First-principles data

compound, symmetry, case, method, remark, result
KTlI2, R3m, +4.5% [11-20] uniaxial strain, PET-OMat-S (machine-learned potential), -, cell volume per atom 46.9 A^3/atom
In5GaAs6, P31m, -, PET-OMat-S (machine-learned potential), -, bulk modulus B 49 GPa
Al4C2SSe, I-4, +1.8% shear strain between [100] and [001], PBEsol, -, ε_s 11.3
MgSc3O, Pm-3m, -, HSE06, -, bulk modulus B 91 GPa
BaMg2P2O8, R-3, -, HSE06+BSE, -, binding energy of the lowest Q = 0 exciton 0.790 eV; refractive index n at 589 nm with electron-hole interaction 1.726
CaPb2Br5Cl, Cm, -, PBEsol, without LO-TO splitting, highest Γ-point phonon frequency 223 1/cm
CrCu3, Pm-3m, -, rMGGAC, not the ground state, net magnetization 1.11 μB/atom
MgTa2O6, P4_2/mnm, +3% equibiaxial strain in (001), r2SCAN, -, ε_zz (z normal to the (001) plane) -1.564 %
In4PAs2Sb, R3m, -, PBEsol, -, cell length a 4.344 Å; lattice constant c 42.66 Å; crystal density 5.443 g cm⁻³; mean NN distance 2.628 Å
Pt2InGa, P4/mmm, -, vdW-DF-cx, doubtful, average Fermi velocity 7.136 10⁵ m/s
CsSiH2, C2, -, r2SCAN+D4, -, formation energy per atom -0.20 eV per atom
Hf3ZrO8, P1, -, MACE-MPA-0 (machine-learned potential), -, formation energy per atom -3.68 eV per atom